First-principles data

Ba2Fe2OS2F2 (space group I4/mmm) | DFT-r2SCAN | energy of formation: -2.4 eV/atom
orthorhombic Ba4GaSbO8 (space group Cmmm) | DFT-r2SCAN | rms displacement at 298 K (Ba, a): 0.084 Å | rms displacement at 298 K (Ba, b): 0.073 Å | rms displacement at 298 K (Ba, c): 0.083 Å | rms displacement at 298 K (Ga, a): 0.083 Å | rms displacement at 298 K (Ga, b): 0.065 Å | rms displacement at 298 K (Ga, c): 0.082 Å
monoclinic Hf2Se3S3 (space group Pm) | r2SCAN+rVV10 | energy above hull: 63 meV/atom | cohesive energy: 5.09 eV/atom | density: 6.39 g/cm³ | formation energy with spin-orbit coupling: -1.245 eV/atom
monoclinic La2CuS4 (space group P21/c) | DFT-r2SCAN | highest phonon frequency: 463 cm-1 | mean phonon frequency: 178 cm-1 | Debye temperature of the mean phonon frequency: 341 K | widest phonon gap: 125 cm-1 | zero point energy: 33.1 meV/atom | isochoric specific heat at 298 K: 0.345 J/(g K)
hexagonal LaCuIn (space group P-62m) | DFT-r2SCAN | highest mode slope: 4.7 cm-1/GPa | highest mode Gruneisen parameter: 1.90 | least Gruneisen parameter of modes from 50 cm-1: 1.0 | bulk modulus: 66 GPa
hexagonal BN (space group P-6m2), free carriers (electrons) | HSE06 + SOC | Seebeck coefficient at 900 K (doping 1e+18 per cm³): -797 μV/K | Seebeck coefficient at 900 K (doping 1e+19 per cm³): -599 μV/K | Seebeck coefficient at 900 K (doping 1e+20 per cm³): -401 μV/K | Seebeck coefficient at 900 K (doping 1e+21 per cm³): -211 μV/K
spinel CoRh2O4 | r2SCAN+U | mean phonon frequency (Co): 204 cm-1 | mean phonon frequency (Rh): 261 cm-1 | mean phonon frequency (O): 493 cm-1
monoclinic SrV2O6 (space group C2/m) | DFT-r2SCAN (remark: has imaginary modes; without LO-TO splitting) | top optical phonon: 1002 cm-1
Ca2Ge7O16 (space group P-4b2), holes | HSE06 + SOC (remark: The holes are so heavy that they may hop rather than move in bands, which the calculation assumes) | Seebeck coefficient at 300 K (doping 1e+18 per cm³): 752 μV/K | Seebeck coefficient at 300 K (doping 1e+19 per cm³): 554 μV/K | Seebeck coefficient at 300 K (doping 1e+20 per cm³): 356 μV/K | Seebeck coefficient at 300 K (doping 1e+21 per cm³): 166 μV/K
trigonal InGaVF6 (space group P312) | r2SCAN+U | energy above hull: 40 meV/atom | density: 3.95 g/cm³
BeS (space group P63mc), at 300 K | DFT-r2SCAN | cubic forces at classical thermal displacements percent of harmonic: 15 | four phonon percent of heat carrying phonons scattering: 4 | tunnelling percent of conductivity: 2
orthorhombic BaYAgTe2Se (space group Cmcm), at T = 600 K | r2SCAN+rVV10 | lattice thermal conductivity (a): 1.2 W/(m K) | lattice thermal conductivity (b): 0.72 W/(m K) | lattice thermal conductivity (c): 0.91 W/(m K)